* La-doped wurtzite AlN with La on 33.3% of cation sites, (0001) film at 0% biaxial strain, one quasi-random Al32La16N48 cell: r2SCAN meta-GGA (remark: the same calculation in HSE06 missed its lab check) calculated band gap (counting any defect levels) 2.17 eV